First-principles data

Calculations on a Se dopant on a Te site in A15 Nb3Te (12.5% Se-doped) with MS-B86bl yield a DOS within ~0.4 eV of EF of 0.520 states/eV per atom.
Calculations on monoclinic In2Al2PSb3 (Cm) with HSE yield a lattice parameter a of 14.53 Å, a lattice parameter b of 4.381 Å, a length of lattice vector c of 7.553 Å, a density of 4.767 g cm⁻³, an average nearest-neighbor distance of 2.568 Å and a lattice parameter β (conventional cell) of 99.80 °.
With r²SCAN, we obtain for the (10-10) face of trigonal Sr2Ni3 (P-3m1) (14.0-Å-thick slab) an average nearest-neighbor distance of 2.506 Å, a film thickness t from the outermost nuclear positions of 12.80 Å and a minimum interatomic distance of 2.340 Å.
Calculations on a neutral Cl vacancy (6-fold site) in RbCuCl3 (I4/mmm) (40-atom cell) with HSE12s (remark: doubtful: the cells may be in different spin or electronic states, so their differences needn't come from the stated change) yield a theoretical largest spacing between adjacent energy levels near the Fermi level of 1.349 eV.
Calculations on monoclinic Ge2SeO3 (P21) with GGA-PBEsol yield a volume of 18 Å^3/atom.
With r²SCAN, we obtain for the (11-20) face of rhombohedral In4AlN2As3 (R3m) (5.9-Å-thick slab) an average nearest-neighbor distance of 2.239 Å, a film thickness t from the outermost nuclear positions of 4.928 Å and a minimum interatomic distance of 1.785 Å.
Calculations on a neutral Sr interstitial in tetragonal Sr2Ti2O5 (P4/mmm) (36-atom simulation cell, with respect to the elemental phases) with r²SCAN (remark: doubtful) yield a formation energy E_f of 7.8 eV.
With r²SCAN, we obtain for a Sb dopant on a Sn site (site 1 of 4) in trigonal Si3GeSn2 (P3m1) (1/12 substitution) a lattice parameter a of 4.114 Å, a length of lattice vector c of 20.60 Å, an average distance from the dopant site to its 4 nearest neighbors of 2.740 Å and an atomic volume change ΔΩ/Ω0 of 0.324 %.
Calculations on cubic SrCu7O12 (Im-3) with r2SCAN+D3(BJ) yield a DOS within ~0.4 eV of EF of 0.412 states/eV per atom.
With GGA-PBEsol, we obtain for hexagonal LaNi3Zn2 (P6/mmm) a DOS within ~0.4 eV of EF of 0.522 states/eV per atom.
With revPBE0, we obtain for cubic Rb2NaHoF6 (Fm-3m) (remark: doubtful) a theoretical largest spacing between adjacent energy levels near the Fermi level of 8.406 eV and a theoretical energy of the lowest unoccupied state relative to the highest occupied state of 8.406 eV.
With HSE, we obtain for HgP2 (P63/mmc) a theoretical VBM–CBM gap of 0.3 eV.
Calculations on neutral antisite Ta on the Mo sublattice in trigonal Ta2WMoN4 (P3m1) (32-atom host supercell) with GAM yield a DOS within ~0.4 eV of EF of 0.292 states/eV per atom.
Calculations on a neutral Sb-on-In antisite (next to 2 P and 2 Sb) in In5AlP4Sb2 (Pmm2) (24-atom cell, from the pure elements) with GGA-PBEsol yield a formation energy E_f of 1.4 eV.
Calculations on a neutral O interstitial in Ba2ScTaO6 (Amm2) (30-atom cell, from the pure elements) with MACE-MPA-0 (machine-learned potential) yield a formation energy E_f of 1.1 eV.
Calculations on neutral antisite Ga on the In sublattice (site 1 of 4) in monoclinic In4Ga4Se5Te3 (Pm) (32-atom simulation cell, with respect to the elemental phases) with PBEsol+D3(BJ) (remark: doubtful: it includes the strain energy of another functional's geometry) yield a formation energy E_f of 0.0 eV.
With GGA-PBEsol, we obtain for the (110) face of tetragonal TaWMo2 (P4/mmm) (6.7-Å-thick slab) an electron work function of 4.8 eV.
With r²SCAN, we obtain for the (11-20) surface of Pt2Pd7 (P-31m) (9.5 Å film) a theoretical VBM–CBM gap of 0.0 eV.
With optB88-vdW, we obtain for the (100) face of tetragonal Cs2NbCl4I2 (I4/mmm) (7.7-Å-thick slab) a DOS within ~0.2 eV of EF of 1.281 states/eV per atom.
Calculations on orthorhombic MnV2B4 (Imm2) with GGA-PBEsol yield a DOS within ~0.4 eV of EF of 0.516 states/eV per atom, a spin polarisation of the electronic states near the Fermi level of 21.18 %, a maximum site-projected spin moment of 1.641 μB and a formation energy referenced to the Immm phases of Mn3B4 and V3B4 of -10.89 meV/atom.
With GGA-PBEsol, we obtain for tetragonal CoAgCu4 (P4mm) an elastic stiffness constant C13 of 145.0 GPa, an elastic stiffness constant C33 of 189.5 GPa, an elastic stiffness constant C44 of 86.88 GPa, a maximum site-projected spin moment of 1.613 μB, a Hill-averaged Poisson ratio of 0.344 and a longitudinal wave speed cL in a polycrystal of 5.001 km/s.
With rMS-RPBEl, we obtain for a neutral C interstitial in MgB2C2 (Pnnm) (60-atom cell) a theoretical largest spacing between adjacent energy levels near the Fermi level of 0.825 eV and a theoretical energy of the lowest unoccupied state relative to the highest occupied state of 0.000 eV.
Calculations on a N dopant on an O site (next to 1 Fe and 1 Mn) in tetragonal Sr3MnFeO7 (I4mm) (1/28 substitution) with GGA-PBEsol yield a substitution energy of 4.1 eV.
With GGA-PBEsol, we obtain for a neutral I vacancy defect in rhombohedral Mo3S3I (R-3) (28-atom simulation cell, with respect to the elemental phases) a formation energy E_f of 3.1 eV.
Calculations on Te substituting for Mg in rock-salt MgSe (Fm-3m) (1 in 27) with GGA-PBEsol yield a theoretical energy of the lowest unoccupied state relative to the highest occupied state of 0.524 eV.
Calculations on the (100) face of tetragonal MoCr4 (I4/m) (9.7-Å-thick slab) with r²SCAN yield an average nearest-neighbor distance of 2.402 Å and a film thickness t from the outermost nuclear positions of 8.565 Å.
With DFT-LDA, we obtain for a B dopant on a C site in hexagonal Ti6CSb2 (P-62m) (1/6 substitution) (remark: doubtful: it includes the strain energy of another functional's geometry) a substitution energy of -0.6 eV.
Calculations on the (110) face of tetragonal V8Co (I4/mmm) (6.2-Å-thick slab) with DFT-LDA yield an electron work function of 5.3 eV.
Calculations on orthorhombic MgCaO2 (Pmmn) with rigid-ion Morse (force field) yield a bulk modulus B0 of 137 GPa.
With r²SCAN, we obtain for tetragonal SrLa4Pt4 (I4/m) a DOS within ~0.2 eV of EF of 0.621 states/eV per atom.
Calculations on a film with its surfaces parallel to the (001) planes of Pb3S2Br2 (thickness: approx. 8 Å, indexing: ordered cell) with HSE yield a CBM depth below vacuum of 3.5 eV.
With PBEsol+DMFT, we obtain for orthorhombic ScPd5Ge2 (Immm) a largest long-lived d-shell local moment in the paramagnetic state of 0.023 μB, a largest instantaneous d-electron local moment of 0.727 μB and a mass enhancement m*/m of 1.023.